Computed values

With PBEsol, we obtain for a (001)-oriented surface of KInS (space group Cmcm, No. 63) (slab thickness = 9.0 Å) a specific surface energy of 0.2 J m⁻².